Calculated properties

r2SCAN predicts that Sr2TmSbO6 [P21/c] (remark: 4f levels left out) has a pressure coefficient of the band gap dE_g/dP of 68.2 meV/GPa, a computed band-gap deformation potential dE_g/d ln V of -10.4 eV, a computed direct-gap volume deformation potential aV of -10.7 eV and a K of 152 GPa.